Calculated properties

Calculations on a H_i center in cubic Ni (space group Fm-3m) (ferromagnetic, most stable site, H taken from H2 gas) with r2SCAN on rescaled RPBE geometries (remark: this functional tends to overestimate metals' moments) yield a dissolution energy neglecting zero-point vibrations of 0.23 eV and a ZPE-corrected solution energy (ZPE from RPBE) of 0.23 eV.
With r2SCAN+rVV10, we obtain for the reaction MoCl5 → MoCl5* (between the inhibitors) at a full inhibitor layer of acetic acid (bound by AcOH → C2H3O2* + ½ H2; 6.7 per nm²), less one molecule per cell, on clean copper (111) surface (1.48 nm² cell) (remark: not checked against measurements; the adsorbed precursor is ionized, so this holds only at about one per cell; the inhibitors move aside, over an unknown barrier; the top may be a constrained point on the way into the layer) an E_a from the adsorbed state of 0.19 eV.
With B3LYP-D4/C-PCM, we obtain for the GaP model cluster GaCl2(H2O)-PH2 at the first transition state of its gallium–phosphorus bond cleavage by HF in aqueous medium (3 further explicit waters, etchant at 1 mol/L, a path on which the metal first binds the new group; at this point: Ga-F forms and H transfer) a gallium–phosphorus separation along the bond to the leaving group of 2.340 Å, a magnitude of the unstable-mode frequency of 121 cm⁻¹, a bond-forming Ga–F distance of 2.238 Å and an entering group–reaction centre–leaving group angle of 88 °.
With scalar-relativistic MP2, we obtain for a single gas-phase pair of neutral Ge and Os atoms (lowest electronic state found, head-on collision, by centre-of-mass energy) (remark: not checked against measurements; lacks spin-orbit coupling, which matters here; less sure, as one determinant describes the pair poorly) a distance of closest approach at 30 eV of 1.373 Å.
With r2SCAN ΔSCF on HSE06 geometries, we obtain for an O atom (bonded to 1 H at 0.96 Å and 3 Hf at 2.13 to 2.64 Å; bonded to the added H; 2.9 Å into the amorphous HfO2 from the interface) at interstitial H (charge +1; 2.2 Å into the amorphous HfO2 from the interface) in a stack of HfO2 on Si(001) (remark: atoms' shifts narrowly missed their lab check; one small model of the interface) an O 1s core-level shift relative to the same atom in the defect-free structure of 2.51 eV.
With rev-vdW-DF2//r2SCAN+rVV10, we obtain for the ligand transfer Cl* + HCOOH → HCOO* + HCl, which hands HCOO to a top Hf atom (originally bonded to 4 O and 3 Cl) on m-HfO2(-111) chlorinated to 9.2 Cl per nm² (1.31 nm² cell) (remark: r2SCAN+rVV10 missed its lab check on barriers; a lower path may exist; includes the strain of a crowded layer) an intrinsic activation energy (relative to the adsorbed reactant) of 1.07 eV and a ΔE_TS (relative to the separated reactants) of 0.68 eV.
Calculations on Co on Si's site in ZrSi2 (space group Cmcm) (the 4c Si site whose nearest neighbor is Si at 2.39 Å) with PBEsol + defect scattering theory (remark: not checked against measurements; it's magnetic in only some functionals) yield a direction-averaged residual resistivity per atomic percent in the dilute limit of 52.5 μΩ cm per at.%.
With r2SCAN+rVV10, we obtain for the reaction Mg-O + HF → Mg-F + H-O of one molecule with one Mg-O bond in MgSiO3 (amorphous) (at one 2.02 Å bond picked for a low product, with the attacked Mg bonded to 5 O, and the leaving O to 1 Si and 2 Mg at angles of 91° and 137° to the bond, at the transition state) (remark: a learned potential made the glass; other bonds change too; a higher saddle may lie on the way) a net Bader charge of the magnesium atom under attack of 1.71 e, an AIM charge on the departing oxygen atom of -1.59 e, a partial charge (Bader) on the molecule's F of -0.80 e and a transferred-H Bader charge of 0.71 e.
Calculations on an O atom (of a hydroxyl; neighbours Zn at 1.97 Å (which has 4 O), Zn at 2.17 Å (5 O), Zn at 2.37 Å (5 O); H at 0.985 Å; 0.98 Å from the defect) at interstitial H (charge -1; as a hydroxyl; nearest metals Zn at 2.3 Å, Zn at 2.4 Å, Zn at 2.5 Å, Zn at 2.7 Å and Zn at 2.9 Å) in amorphous In-Zn oxide (In:Zn = 1:3) with LAK on r2SCAN geometries (remark: such values missed their lab check; a learned potential made the glass; it may ionize in a larger cell; metals trap two of the electrons, and in HSE06 such forms are almost never as stable as charge +1; includes a lasting rearrangement of the glass; the sign means little, as η is near 1) yield an electric quadrupole coupling constant C_Q of the O-17 nucleus of -5.47 MHz and an asymmetry η_Q of the quadrupole coupling tensor of 0.89.
With PBEsol ΔSCF on r2SCAN geometries, we obtain for a Pt atom (bonded to 1 Si at 2.29 Å and 9 Pt at 2.69 to 3.01 Å; 0.3 Å outside the electrode's outer plane) in a stack of amorphous SiO2 between Pt(111) electrodes (remark: atoms' shifts narrowly missed their lab check; one small model of the interface; the stack has a lower, rebuilt form) a XPS binding-energy shift of Pt 4f referenced to the average line in the electrode's interior of 0.18 eV, an initial-state contribution to the Pt 4f core-level shift relative to the mean line inside the electrode of -0.19 eV and a Pt 4f ΔBE (screening contribution, vs. electrode-interior average) of 0.37 eV.
Calculations on gaseous Ru(acac)(CO)2⁻ (singlet, anion of: (acetylacetonato)dicarbonylruthenium) with ωB97X-D3(BJ) yield a zero-point energy of 3.538 eV.
With CCSD(T)//ωB97X-D3(BJ), we obtain for the gas-phase dissociative electron attachment e⁻ + S(OH)(OEt) → S(OEt) + OH⁻ (remark: not checked against measurements) a thermodynamic threshold (T = 0 K) of 1.32 eV.
With rev-vdW-DF2, we obtain for AlH(CH3)2F* → Al(CH3)2F* + H* on the Al-terminated RuAl(100) surface (remark: this method missed its lab check; only an estimate, as no saddle converged) an E_TS − E_IS, with the adsorbed reactant as initial state of 0.72 eV.
With r2SCAN-D4//ωB97X-D3(BJ), we obtain for the dissociation of WH2Cl into WHCl and H in the gas phase (remark: not checked against measurements) a bond dissociation energy at 0 K of 2.95 eV.
With HSE06 on r2SCAN+rVV10 geometries, we obtain for (Zn, Hf)-codoped AlN in the rocksalt structure (4.17% and 4.17% of cation sites, respectively) (stress-free, one quasi-random Al44Zn2Hf2N48 cell) (remark: the same calculation in r2SCAN+rVV10 missed its lab check) an energy relative to the wurtzite phase of 301.6 meV per formula unit.
Calculations on substitutional Si on an Zn site with added H near the amorphous HfO2/amorphous InGaZn4O7 interface (2.3 Å into the amorphous InGaZn4O7 from interface 1) with r²SCAN (remark: one site in one model; not checked against measurements) yield a hydrogen binding energy (positive when bound, relative to the free atom) for E_F at the top of the valence band of amorphous InGaZn4O7 of 4.04 eV, an energy required to remove the H atom to a free atom, with the Fermi level at midgap of amorphous InGaZn4O7 of 3.38 eV and a binding energy E_b referenced to an isolated H atom, positive for a bound state, for the Fermi level at the conduction band minimum of amorphous InGaZn4O7 of 2.72 eV.
Calculations on an O atom (bonded to 2 In and 2 Zn; 3.01 Å from the defect) at interstitial H (charge -1; as a hydroxyl; nearest metals In at 2.2 Å, Zn at 2.4 Å, Zn at 2.5 Å, In at 2.5 Å and In at 2.9 Å) in amorphous In-Ga-Zn oxide (In:Ga:Zn = 5:1:6) with r²SCAN (remark: such values missed their lab check; a learned potential made the glass; metals trap two of the electrons, and in HSE06 such forms are almost never as stable as charge +1; includes a lasting rearrangement of the glass) yield an electric quadrupole coupling constant C_Q of the O-17 nucleus of 2.06 MHz and an asymmetry η_Q of the quadrupole coupling tensor of 0.24.
Calculations on HfO2:Zr in the polar orthorhombic phase at 25% cation substitution, the dopants filling adjacent (100) cation planes in turn (stress-free, Hf24Zr8O64 cell) with r2SCAN+rVV10 yield a density ρ of 9.410 g/cc and an effective frequency of the polar phonons of 311 cm⁻¹.
Calculations on the Σ3 (111)[1-10] symmetric tilt grain boundary in bcc Mo (pulled along its normal at 0 K with the lateral lattice held, 30-site bicrystal 4.5 Å across at its narrowest with boundaries 14 Å apart, 450 eV cutoff, strain counted from the clean bicrystal's length, tension positive) with r²SCAN yield a tensile stress at 18% strain of 35.0 GPa, a tensile stress at 21% strain of 37.6 GPa and a tensile stress at 21.75% strain of 38.1 GPa.
With one-shot HSE06 on r2SCAN+rVV10 orbitals and geometries, we obtain for a slab model of the monoclinic ZrO2 (111) surface (P21/c, free-standing, 8 cation layers) (in-plane lattice relaxed, with areas as cut, bare) (remark: not checked against measurements) an E_surf (mean of both faces) of 1.2 J/m² and an excess energy over the monoclinic bulk crystal (space group P21/c) of 229.8 meV per cation.
Calculations on wurtzite GaN with Hf on 12.5% of the cation sites and compensating vacancies on 4.17% of the cation sites (stress-free, one quasi-random Ga40Hf6N48 cell, single domain) with LDA (remark: not checked against measurements) yield a piezoelectric stress constant e33 of 1.39 C/m², a piezoelectric stress constant e31 of -0.42 C/m², a piezoelectric stress constant e15 of -0.27 C/m² and an effective piezoelectric stress coefficient e31,f of a clamped film of -0.93 C/m².
With scalar-relativistic PBE0, we obtain for an isolated pair of neutral O and Ge atoms (lowest electronic state found, classical scattering by the repulsive part of the potential, by centre-of-mass energy) (remark: not checked against measurements) a MTCS at 100 eV of 2.41 Å², a MTCS at 300 eV of 1.40 Å², a MTCS at 1000 eV of 0.657 Å² and a MTCS at 3000 eV of 0.296 Å².
Calculations on an O atom (bonded to 1 In, 1 Ga and 1 Zn; 2.62 Å from the defect) at an O vacancy holding one H (charge -1; as H on metal; the missing O was bonded to 1 In, 2 Ga and 1 Zn; nearest metals Ga at 1.3 Å, In at 1.7 Å, Zn at 2.7 Å, Ga at 3.1 Å and Zn at 3.3 Å) in amorphous In-Ga-Zn oxide (In:Ga:Zn = 2:1:3) with LAK on r2SCAN geometries (remark: such values missed their lab check; a learned potential made the glass; metals trap two of the electrons, and in HSE06 such forms are almost never as stable as charge +1) yield an electric quadrupole coupling constant C_Q of the O-17 nucleus of 4.36 MHz.
With harmonic transition-state theory on rev-vdW-DF2, we obtain for the reaction CCHCH2O* → CCHCHO* + H* on Co(0001) (remark: this method missed its lab check on barriers) a base-10 logarithm of the forward reaction rate constant in s⁻¹ at 200 °C of 6.9, a base-10 logarithm of the forward reaction rate constant in s⁻¹ at 300 °C of 8.1, a base-10 logarithm of the forward reaction rate constant in s⁻¹ at 400 °C of 8.9 and a log10 of the reverse rate coefficient in s⁻¹ per surface site at 300 °C, for unit coverages of the reacting species of 4.4.